First-principles data

(CH₃)₃CN adlayer on the Mo/Si-terminated (110) surface of tetragonal MoSi₂, 1.61 nm² cell
functional: r²SCAN+rVV10//rev-vdW-DF2
remark: not checked against measurements
Ē_f per adsorbate (θ = 0.6 nm⁻², zero of energy: CH₄(g), NH₃(g), H₂(g)): 1.49 eV
Ē_f per adsorbate (θ = 1.2 nm⁻², zero of energy: CH₄(g), NH₃(g), H₂(g)): 1.54 eV
Ē_f per adsorbate (θ = 1.9 nm⁻², zero of energy: CH₄(g), NH₃(g), H₂(g)): 1.59 eV
Ē_f per adsorbate (θ = 2.5 nm⁻², zero of energy: CH₄(g), NH₃(g), H₂(g)): 1.79 eV
Ē_f per adsorbate (θ = 3.1 nm⁻², zero of energy: CH₄(g), NH₃(g), H₂(g)): 2.02 eV

Al(CH₃)(ads) on Ru(0001), 1.02 nm² cell
functional: rev-vdW-DF2
remark: not checked against measurements; lies above a mixture of thinner and denser layers in rev-vdW-DF2
E_form per adsorbate (mean, 2.9 nm⁻², reference states Al(s), CH₄(g), H₂(g)): -1.16 eV
E_form per adsorbate (mean, 3.9 nm⁻², reference states Al(s), CH₄(g), H₂(g)): -1.23 eV